LAK on r2SCAN geometries gives an O atom (bonded to 2 In, 1 Ga and 1 Zn at 2.12 to 2.19 Å) in amorphous InGaZnO4 (cooled at 3 K/ps) (defect-free, quenched sample 8) (remark: such values missed their lab check; a learned potential made the glass) a quadrupole coupling C_Q of ¹⁷O of -1.89 MHz.
TASK gives V_O defect in the interface region of a-Hf0.5Zr0.5O2 on a-SiO2 (d = 0.3 Å from interface 1 into a-Hf0.5Zr0.5O2, first shell 1 Si / 1 Zr) (remark: one site in one model; a lower structure may be missing; the same calculation in HSE06 missed its lab check) an effective correlation energy U (charge +1) of -1.95 eV.